{"formula": "reaction CrH₂(g) + e⁻ → CrH(g) + H⁻(g)", "xc": "CCSD(T)//ωB97X-D3(BJ)", "remark": "not checked against measurements", "minimum energy thermochemically required for the reaction at 0 K [eV]": 1.42}
{"formula": "gas-phase dissociative electron attachment e⁻ + GeCl2(NMe2) → GeCl(NMe2)⁻ + Cl", "xc": "r2SCAN-D4//ωB97X-D3(BJ)", "remark": "not checked against measurements", "minimum energy thermochemically required for the reaction at 0 K [eV]": 1.59}
{"formula": "the gas-phase dissociation CoCl2(tmeda)⁺ → CoCl(tmeda)⁺ + Cl", "case": "tmeda: tetramethylethylenediamine", "xc": "ωB97M-V//ωB97X-D3(BJ)", "remark": "not checked against measurements", "D(0 K) [eV]": 1.83}
{"formula": "hydroxylated α-cristobalite SiO₂(101) (single silanols, 4.9 OH/nm²)", "case": "band of the Si-O stretch of OH bonded to Si (mixed with the motion of the slab's own bonds; 2 modes per cell) at the reacting site after the step O-H* + HfBr4 → O-HfBr3* + HBr, A_cell = 1.6 nm²", "xc": "DFT (PBEsol)", "remark": "such values missed their lab check in r2SCAN+rVV10; the product may have lower forms", "intensity-weighted band center in the harmonic approximation [cm-1]": 932}